When O vacancy with added Cl near the amorphous SiO₂/amorphous InGaZnO₄ interface (5.6 Å into the amorphous SiO2 from interface 1) is calculated with DFT-HSE06 (remark: one site in one model; shallow levels aren't counted), the Fermi-level-independent charge state in the band gap of amorphous InGaZnO₄ is 1 e.